Calculated properties

Compound & Symmetry & System & Method & Result \\
\hline
ZnPb2SnO5 & P3m1 & - & rev-vdW-DF2 & cell parameter a 3.349 Å; c 14.85 Å \\
PtHfSi2 & Pmc21 & (010) face, t_film = 13.6 Å & PBE & specific surface energy 2.41 J/m2 \\